DFT results

| crystal | symmetry | case | method | remark | result |
|---|---|---|---|---|---|
| monoclinic gallium oxide | - | defect pair of Sn at the Ga position and Al at the Ga position (Sn_{Ga}–Al_{Ga}), charge +1, on the Ga site with 6 O at 1.94 to 2.07 Å, atom: Sn with 6 O at 2.01 to 2.11 Å, part of the defect | DFT-r2SCAN | - | ground-state Bader charge of Sn 2.55 e |
| θ_O = 0.5 ML on Mo(110), threefold hollow sites, (2×1) | - | band of the symmetric N-C stretch of CH3 bonded to N (one mode per cell) at the reacting site after the step SiMe3(NMe2) → SiMe3* + NMe2*, 1.1 nm² surface cell | DFT-PBEsol | not checked against measurements; the product may have lower forms | infrared band strength per cell for out-of-plane polarisation 8.6 km/mol |
| H₂O₂/NH₃-mediated oxidation of the Ge-Ge bond of GeH(OH)₂-GeH₃ (cluster model for Ge) in water | - | microsolvated by 3 additional waters, 1 M etchant with its components preassociated, oxidation via a stepwise route | LC-ωPBE-D3(BJ)/SMD//B3LYP-D4 | this method missed its lab check; in ωB97M-V/SMD it lies below a neighboring minimum, so is no barrier from that side | G(TS1) − G(separated reactants) for Ge–O bond formation with H transfer at 25 °C 38.4 kJ/mol |
| niobium disilicide | P6₂22 | Re diffusion via vacancies, Nb-site substitutional–vacancy pair, vacancy also on the Nb site | DFT-r2SCAN | - | net atomic charge of Re from Bader analysis, lowest-energy state -0.57 e; magnetic moment of Re in the lowest-energy state 0 Bohr magnetons; ΔV_rel (ground state) -10.9 Å^3; d_min(Re-Si) in the lowest-energy configuration 2.56 Å; d_min(Re-Nb) in the lowest-energy configuration 3.22 Å |
| amorphous Ga-Zn-O with Ga:Zn = 1:5 | - | H atom (of a hydroxyl; nearest O at 0.971 and 2.36 Å; its O has Ga at 1.91 Å (which has 4 O), Zn at 2.08 Å (4 O), Zn at 2.18 Å (5 O)) at interstitial H (charge -1; as a hydroxyl; nearest metals Ga at 2.4 Å, Zn at 2.6 Å, Zn at 2.7 Å, Zn at 2.8 Å and Zn at 2.8 Å) | HSE06 on r2SCAN geometries | such values missed their lab check, which had only other elements; a learned potential made the glass; metals trap two of the electrons, and in HSE06 such forms are almost never as stable as charge +1; includes a lasting rearrangement of the glass | ²H QCC (C_Q) 0.283 MHz; EFG asymmetry parameter η 0.07 |
| reaction Sc(Me-amd)Cp2* → Sc(cyclo[CCHCHCHCH])(Me-amd)(Cp)* + H* on Al/Sc-terminated Al3Sc(111) precovered with 2.5 CH3CH(CH2)CH3 per nm² | - | 2.03 nm² cell, Me-amd: N,N'-dimethylacetamidinate | harmonic transition-state theory on optB88-vdW//rev-vdW-DF2 | the same calculation in rev-vdW-DF2 missed its lab check on clean surfaces' barriers; any barrier to entering the layer is left out; may be too fast, as any rise to the separated fragments isn't counted | log10 of the reactive sticking coefficient at 300 °C, neglecting site blocking by the layer -2.7 |
| ZnTe (F-43m) with Br on 3.12% of the Te sites (5.6×10²⁰ cm⁻³) | - | periodic array of neutral dopants, at the undoped r2SCAN+rVV10 lattice, no spin-orbit coupling | DFT-r2SCAN | the same calculation in HSE06 missed its lab check | calculated change in the gap between the host-like VBM and CBM on doping -0.140 eV |
| HF on Al-terminated γ-TiAl(110) with 21.2 F nm⁻² preadsorbed | - | supercell area of 1.37 nm² | r2SCAN+rVV10//rev-vdW-DF2 | the same calculation in rev-vdW-DF2 missed its lab check on clean surfaces; the surface itself rearranges; an adsorbed state may be short-lived; the layer has a lower arrangement that the search missed; may include a further rebuilding of the surface; the layer is metastable; the slab's lower magnetic state isn't used | adsorption energy (negative values indicate binding) -0.54 eV |